Relaxed structures from a DFT study of an O vacancy near the interface of SiO2 on the polar faces of Al0.25Ga0.75N

They can include metastable forms and reference structures, such as a clean host or a free molecule. Learned potentials proposed many of the starting structures, and made any amorphous part.

A periodic cell (Al40Ga118H12N150O145Si66, charge +1, net moment 1 μB), relaxed in HSE06:
531
Lattice="11.0371 11.4701 0 -11.9201 11.4701 0 0.8757 -0.6175 24.9292" pbc="T T T"
N 2.299 8.816 0.437
N -2.983 7.182 0.478
N -9.143 8.845 0.458
N -3.357 18.557 0.49
N 4.606 11.032 0.584
N -6.85 11.095 0.6
N -2.082 4.129 0.677
N 3.297 5.783 0.713
N 0.137 6.43 0.717
N -6.041 7.943 0.695
N 5.559 7.946 0.65
N -2.463 15.617 0.748
N 5.808 16.344 0.738
N -5.663 16.395 0.72
N 2.888 17.18 0.716
N -0.216 17.908 0.728
N 1.038 3.394 0.842
N -0.718 9.563 0.843
N -1.146 21.016 0.844
N -1.101 1.1 0.915
N -3.687 10.333 0.852
N 7.801 10.295 0.875
N -10.026 11.894 0.866
N 1.434 11.871 0.861
N -1.545 12.607 0.927
N 6.781 13.34 0.863
N -4.68 13.4 0.872
N 0.621 14.855 0.861
N 3.708 14.141 0.951
N -7.783 14.188 0.951
Ga -3.443 5.398 1.237
Ga -1.191 7.712 1.238
Ga -7.36 9.317 1.228
Ga 4.111 9.258 1.171
Ga -1.566 19.16 1.248
Ga -0.337 4.683 1.343
Al 5.035 6.22 1.345
Ga 1.884 7.045 1.286
Ga -4.247 8.517 1.312
Al -10.403 10.067 1.278
Al 1.06 10.056 1.285
Ga -8.174 12.337 1.334
Ga 3.296 12.3 1.317
Ga -3.856 16.843 1.344
Ga 1.538 18.509 1.288
Al 0.593 1.653 1.448
Ga 2.786 4.003 1.408
Ga 7.336 8.472 1.37
Al 9.505 10.837 1.447
Al -1.981 10.854 1.442
Ga 6.337 11.528 1.354
Ga -5.116 11.572 1.358
Ga -2.891 13.848 1.449
Ga 8.571 13.835 1.398
Ga 2.381 15.435 1.428
Ga -0.7 16.171 1.389
Al 4.607 17.641 1.375
Al 0.161 13.119 1.462
Ga 5.48 14.625 1.503
Ga -6.008 14.656 1.48
N -3.434 5.448 3.229
N 5.023 6.227 3.249
N -1.201 7.722 3.212
N -7.355 9.238 3.223
N 4.125 9.203 3.188
N 1.113 9.979 3.197
N -1.623 19.18 3.219
N 0.676 21.454 3.196
N 0.632 1.645 3.31
N 2.814 4.01 3.343
N -0.309 4.685 3.283
N 1.967 7.014 3.258
N -4.307 8.49 3.256
N 7.201 8.466 3.286
N -2.022 10.797 3.311
N 9.461 10.785 3.314
N 6.34 11.542 3.298
N -5.134 11.571 3.302
N -8.185 12.336 3.291
N 3.294 12.314 3.283
N 0.196 13.113 3.322
N 8.539 13.862 3.339
N -0.726 16.162 3.314
N -3.871 16.908 3.279
N 4.583 17.69 3.274
N 1.558 18.486 3.265
N -2.932 13.875 3.373
N -6 14.69 3.392
N 5.481 14.668 3.41
N 2.386 15.466 3.36
Ga 1.037 3.439 3.938
Ga -2.086 4.201 3.919
Al 3.269 5.758 3.896
Ga 0.161 6.478 3.876
Ga -2.96 7.219 3.893
Al -6.041 7.991 3.866
Al 5.442 7.985 3.866
Al 2.397 8.755 3.875
Ga -0.687 9.497 3.863
Ga -3.808 10.279 3.917
Ga 7.678 10.275 3.927
Ga -6.893 11.03 3.922
Ga 4.58 11.003 3.909
Ga -9.964 11.803 3.875
Ga 1.517 11.792 3.879
Ga -1.579 12.587 3.944
Ga 9.893 12.591 3.928
Ga -7.791 14.14 3.938
Ga 3.695 14.116 3.948
Al 5.892 16.442 3.916
Al -5.601 16.45 3.933
Al 2.844 17.217 3.916
Ga -0.246 17.954 3.897
Ga -3.371 18.683 3.932
Al 1.962 20.236 3.888
Ga -1.117 20.968 3.869
Ga 6.777 13.332 3.965
Ga -4.706 13.353 3.975
Ga 0.615 14.899 3.959
Ga -2.501 15.67 3.957
N 3.245 5.759 5.797
N 0.191 6.45 5.844
N -2.949 7.245 5.842
N -6.054 8.027 5.774
N 5.429 8.025 5.771
N 2.416 8.739 5.8
N -0.695 9.511 5.807
N -9.974 11.812 5.817
N 1.505 11.809 5.819
N -5.587 16.447 5.819
N 5.893 16.441 5.81
N 2.804 17.224 5.814
N 1.974 20.212 5.81
N -1.132 20.979 5.812
N 1.004 3.444 5.866
N -2.032 4.21 5.863
N -3.846 10.312 5.87
N 7.635 10.307 5.875
N -6.871 11.013 5.881
N 4.606 11.002 5.872
N -1.589 12.582 5.871
N 9.887 12.58 5.859
N -4.722 13.316 5.904
N 6.758 13.303 5.897
N -7.797 14.126 5.874
N 3.682 14.115 5.883
N 0.567 14.911 5.883
N -2.465 15.684 5.888
N -0.239 17.923 5.86
N -3.378 18.712 5.867
Ga 2.787 3.963 6.448
Al -0.29 4.694 6.445
Al 1.935 6.982 6.411
Al -7.325 9.257 6.448
Al 4.153 9.251 6.446
Ga -2.038 10.778 6.45
Al 1.503 18.454 6.428
Ga 0.625 1.624 6.467
Ga -3.391 5.462 6.512
Ga 5.017 6.25 6.502
Ga -1.169 7.742 6.456
Ga -4.295 8.508 6.493
Ga 7.186 8.506 6.501
Ga 1.065 10.03 6.45
Ga 9.444 10.78 6.45
Al -5.146 11.56 6.482
Al 6.33 11.553 6.482
Ga -8.214 12.316 6.472
Ga 3.267 12.306 6.476
Ga 0.188 13.09 6.479
Ga -2.929 13.865 6.465
Ga 8.547 13.864 6.453
Ga -6.019 14.661 6.492
Ga 5.465 14.655 6.484
Ga 2.353 15.427 6.46
Al -0.72 16.166 6.465
Ga -3.832 16.931 6.53
Ga 4.583 17.718 6.499
Ga -1.598 19.215 6.475
Ga 0.627 21.504 6.456
N -0.291 4.665 8.327
N 1.936 6.96 8.311
N -0.728 16.137 8.345
N 1.498 18.433 8.327
N 0.655 1.578 8.408
N 2.816 3.921 8.38
N -1.196 7.77 8.399
N -7.292 9.233 8.359
N 4.187 9.23 8.356
N -10.404 10.094 8.417
N 1.073 10.093 8.412
N -2.033 10.766 8.381
N 9.447 10.765 8.382
N -5.153 11.579 8.375
N 6.324 11.575 8.375
N -8.243 12.358 8.425
N 3.237 12.352 8.427
N 0.217 13.047 8.418
N -2.935 13.855 8.378
N 8.54 13.852 8.369
N -6.05 14.7 8.44
N 5.43 14.697 8.435
N 2.376 15.389 8.39
N -1.632 19.241 8.415
N -3.438 5.442 8.462
N -6.409 6.247 8.49
N 5.067 6.247 8.489
N -4.337 8.482 8.454
N 7.142 8.48 8.46
N -3.878 16.913 8.475
Ga 0.124 6.46 8.927
Ga 2.389 8.759 8.902
Al -7.8 14.149 8.934
Al 3.682 14.144 8.936
Ga -0.313 17.932 8.946
Ga 1.95 20.233 8.915
Ga 1.036 3.391 9.029
Ga -2.058 4.164 9.01
Ga 3.282 5.685 9.023
Ga -3.814 10.282 8.997
Ga 7.665 10.283 8.999
Ga -6.911 11.043 9.016
Ga 4.566 11.039 9.022
Al -9.959 11.841 9.04
Al 1.522 11.837 9.047
Ga -1.603 12.569 8.972
Ga 9.873 12.571 8.967
Ga -4.707 13.38 9.019
Ga 6.771 13.378 9.018
Ga 0.599 14.859 9.041
Ga -2.496 15.635 9.024
Ga 2.845 17.154 9.028
Ga -2.959 7.238 9.098
Al -6.048 8.009 9.144
Al 5.429 8.007 9.147
Ga -0.694 9.535 9.071
Al -5.596 16.423 9.138
Al 5.884 16.42 9.132
Ga -3.398 18.711 9.108
Ga -1.133 21.009 9.081
N 0.16 6.485 10.85
N 2.364 8.686 10.833
N -7.831 14.197 10.77
N 3.648 14.192 10.77
N 1.923 20.16 10.849
N -2.043 4.104 10.918
N -3.78 10.291 10.912
N 7.699 10.292 10.914
N -1.617 12.585 10.871
N 9.86 12.586 10.867
N -2.484 15.577 10.933
N -0.279 17.957 10.869
N 0.993 3.309 10.973
N 3.207 5.724 11.003
N -2.941 7.24 11.036
N -6.946 11.024 11.003
N 4.533 11.019 11.009
N -9.928 11.858 10.989
N 1.554 11.854 10.998
N -4.663 13.384 10.964
N 6.813 13.384 10.966
N 0.552 14.778 10.985
N 2.767 17.192 11.008
N -3.38 18.713 11.044
N -6.132 8.08 11.132
N 5.347 8.077 11.134
N -0.647 9.578 11.067
N -5.605 16.404 11.097
N 5.872 16.4 11.093
N -1.086 21.05 11.077
Al 1.879 6.953 11.158
Al 1.442 18.425 11.171
Al 0.548 1.539 11.547
Ga -0.281 4.673 11.514
Ga -2.042 10.829 11.535
Ga 9.437 10.833 11.538
Ga -5.124 11.583 11.509
Ga 6.354 11.58 11.51
Ga -8.12 12.468 11.475
Ga 3.364 12.468 11.498
Al -2.896 13.837 11.543
Al 8.582 13.839 11.541
Ga -0.72 16.142 11.53
Ga 2.749 3.893 11.638
Al -7.531 9.336 11.647
Al 3.943 9.328 11.644
Ga 1.181 10.043 11.561
Ga -10.296 10.052 11.572
Al 0.108 13.005 11.555
Ga 5.378 14.548 11.572
Ga -6.096 14.552 11.57
Ga 2.313 15.36 11.642
Ga -3.317 5.404 11.653
Ga -1.143 7.735 11.727
Ga -4.257 8.54 11.673
Ga 7.221 8.542 11.679
Ga -3.759 16.879 11.663
Ga -1.584 19.209 11.741
Ga 4.972 6.219 11.798
Ga 4.533 17.69 11.793
O -6.828 13.476 13.025
O 4.606 13.453 13.031
O -8.803 9.741 13.106
O 2.674 9.694 13.096
O 0.231 0.94 13.159
H 2.801 3.794 13.161
O -0.111 5.154 13.249
H -0.935 7.849 13.246
O -0.218 12.406 13.165
O -2.614 13.598 13.233
O 8.876 13.607 13.231
H 2.375 15.253 13.165
O -5.003 11.384 13.276
O 6.491 11.409 13.281
O -0.561 16.621 13.265
H -1.385 19.322 13.261
O -2.797 5.239 13.37
O -3.957 8.911 13.441
O 7.519 8.925 13.444
O -3.248 16.742 13.385
O 4.964 6.079 13.627
O 4.517 17.551 13.621
O -2.411 11.037 13.714
O 9.075 11.045 13.72
Si -1.634 12.544 13.942
Si 9.854 12.553 13.94
Si -3.993 10.402 14.024
Si 7.489 10.416 14.028
Si -1.411 5.238 14.182
Si -1.861 16.709 14.196
Si -6.721 13.745 14.637
Si 4.738 13.744 14.642
O 2.786 19.169 14.647
O 3.272 7.704 14.711
Si -8.502 9.282 14.688
Si 2.982 9.278 14.687
O -5.556 14.888 14.814
O 5.903 14.895 14.758
O -7.116 10.039 14.945
O 4.35 10.081 14.909
Si 4.137 6.354 14.982
Si 3.666 17.835 14.957
O -8.209 14.168 15.112
O -1.317 4.009 15.22
O 2.996 5.217 15.227
O -1.421 6.554 15.163
O 3.27 14.179 15.164
O -1.789 15.461 15.215
O 2.536 16.691 15.208
O -1.846 18.008 15.201
O -0.851 1.459 15.473
O -4.573 10.47 15.544
O 6.9 10.475 15.546
O -6.321 12.483 15.546
O -1.307 12.921 15.476
O 5.164 12.496 15.563
O 0.691 14.697 15.644
O 1.147 3.233 15.699
Si 2.685 3.736 15.8
O -9.634 9.56 15.813
O 1.829 9.568 15.785
Si 5.358 10.924 15.846
Si 2.216 15.222 15.805
O -3.771 5.6 15.875
Si -6.113 10.919 15.853
O -4.172 17.03 15.94
Si -0.421 2.95 16.006
Si -0.867 14.414 15.99
Si 6.643 15.556 16.048
Si -4.805 15.518 16.111
O -6.48 6.576 16.335
Si -2.572 6.67 16.272
Si -2.988 18.118 16.319
O 5.051 6.532 16.352
O -2.882 8.265 16.51
O 8.606 8.241 16.551
O -0.621 9.686 16.624
O 7.67 14.5 16.707
O -1.038 21.101 16.672
O -3.786 14.449 16.767
Si 0.905 9.402 17.123
O 5.45 15.739 17.134
O -5.982 15.709 17.21
Si 0.497 20.857 17.162
Si -2.058 9.397 17.338
O 4.884 10.554 17.339
O 3.016 3.763 17.36
Si 9.434 9.374 17.373
O -6.571 10.596 17.362
O 2.447 15.298 17.38
O -0.889 3.037 17.567
O -2.932 10.734 17.639
O 8.571 10.724 17.641
O -1.289 14.523 17.562
Si 5.58 5.737 17.699
O -2.062 6.176 17.728
Si 5.104 17.228 17.659
O 0.987 7.93 17.844
O -2.467 17.65 17.783
O 0.633 19.4 17.908
Si -2.45 2.968 18.049
Si -2.833 14.417 18.086
O -10.09 10.524 18.246
O 1.383 10.519 18.218
O 6.907 6.248 18.547
O -4.606 6.272 18.486
Si 3.088 4.611 18.707
O 4.357 5.622 18.74
O 3.907 17.091 18.726
O -1.637 8.91 18.828
O 8.354 13.061 18.835
Si 2.642 16.078 18.755
O 1.765 5.528 18.852
Si -3.094 5.772 18.908
Si 4.895 10.977 18.895
Si -6.559 11.069 18.903
O -2.986 13.045 18.901
O -2.095 20.38 18.882
O -2.935 4.161 19.046
Si -3.471 11.517 18.973
Si 7.982 11.509 18.953
O 1.355 17.022 19.045
Si -3.496 17.222 18.955
O 4.015 12.329 19.091
O -7.489 12.389 19.096
O -3.325 15.612 19.084
Si 1.31 7.042 19.184
O 6.419 11.347 19.2
O -5.048 11.506 19.188
Si 0.943 18.566 19.287
Si 1.201 11.065 19.746
O 3.281 3.445 19.795
O 4.393 9.694 19.776
O -7.009 9.791 19.817
Si -10.267 11.08 19.768
O 2.909 14.868 19.781
O 2.034 1.168 19.948
O 2.554 7.771 19.901
O 1.643 12.602 19.977
Si -8.418 13.341 20.042
O 2.187 19.314 19.996
Si 3.119 13.294 20.054
O 0.056 6.857 20.217
Si -1.561 9.827 20.168
Si 9.896 9.851 20.206
O 11.18 10.812 20.238
O -0.337 10.871 20.164
O -2.613 6.486 20.271
O -2.869 10.752 20.271
O 8.642 10.839 20.274
O -2.996 17.899 20.341
O -0.345 18.479 20.293
Si 3.198 9.034 20.661
Si -8.195 9.134 20.708
O 2.076 10.19 20.783
O -9.328 10.28 20.81
Si -1.321 7.107 21.023
Si -1.748 18.636 21.066
O -1.445 8.699 21.297
O -2.035 20.201 21.36
O 3.898 13.342 21.467
O -7.67 13.399 21.47
O 5.27 11.161 22.097
O 3.53 8.493 22.168
O -7.8 8.691 22.228
O -6.026 11.411 22.155
O -1.4 6.457 22.543
Si 4.777 12.607 22.578
Si -6.728 12.771 22.584
O -1.722 18.019 22.599
O 5.342 4.863 23.12
O 5.788 8.475 23.215
O -5.337 8.69 23.205
O 4.962 15.698 23.198
O -0.037 4.245 23.266
O 1.426 7.321 23.296
O 5.973 13.381 23.348
O -5.672 13.789 23.309
O -0.334 15.768 23.343
O 2.381 16.166 23.331
O -4.438 17.606 23.333
O 1.183 18.795 23.255
O -1.288 1.854 23.401
O -2.71 4.041 23.365
O 2.678 4.637 23.382
O -4.069 6.292 23.396
O -1.738 13.461 23.408
O 1.513 0.814 23.494
Si 2.647 8.325 23.534
Ga 5.896 10.29 23.524
Ga -5.458 10.434 23.548
O 1.087 12.335 23.511
O -2.927 15.861 23.526
O -2.737 8.361 23.566
O 10.243 10.247 23.619
O -1.151 10.379 23.61
O 7.647 10.802 23.588
O -3.707 10.952 23.615
O 4.256 18.109 23.552
Si 2.329 19.858 23.558
Ga 1.118 5.556 23.686
Si -2.517 6.777 23.67
O 8.352 8.25 23.682
O -9.41 9.865 23.691
O 2.055 9.853 23.651
O 3.659 12.146 23.731
O -7.81 12.197 23.724
Ga 6.583 15.142 23.714
Ga -5.089 15.507 23.735
Ga 0.865 17.067 23.713
Si -2.811 17.573 23.685
Si -1.286 3.409 23.789
Si -5.31 7.27 23.849
Si 3.82 16.559 23.844
Ga -0.226 0.501 23.869
Si 4.023 5.344 23.85
Si 6.848 7.547 23.881
Ga -0.66 12.084 23.88
Si -1.568 14.958 23.902
Si 8.777 9.797 24.04
Si -2.612 9.88 24.015
Si -9.19 11.425 24.039
Si 2.266 11.405 24.033
H 1.933 2.777 24.748
H 0.105 9.032 24.753
H 7.608 12.699 24.769
H -3.799 12.751 24.778
H 1.521 14.229 24.767
H -0.328 20.48 24.754
H -6.826 13.599 24.868
H 4.675 13.551 24.867
